First-principles data

At the B2GP-PLYP-D3(BJ)//ωB97X-D3(BJ) level, the gas-phase dissociation Al(dmae) → Al + dmae (dmae: 2-dimethylaminoethoxo) (remark: not checked against measurements) shows a bond dissociation energy (BDE) at 0 K of 5.38 eV. At the PBE0-D3(BJ)//ωB97X-D3(BJ) level, the gas-phase dissociation CF2CFCF2 → CF2=C=CF2 + F (parent molecule: pentafluoroallyl radical) (remark: not checked against measurements) shows a bond dissociation energy (BDE) at 0 K of 2.85 eV. According to r²SCAN-D4//ωB97X-D3(BJ), the gas-phase dissociation GeCl2(PMe3) → GeCl(PMe3) + Cl (remark: not checked against measurements) has a bond dissociation energy (BDE) at 0 K of 3.95 eV. At the r²SCAN-D4//ωB97X-D3(BJ) level, NbCl5(OH2)(g) dissociating to NbCl5(g) and H2O(g) (remark: not checked against measurements) shows a bond dissociation energy (BDE) at 0 K of 0.63 eV.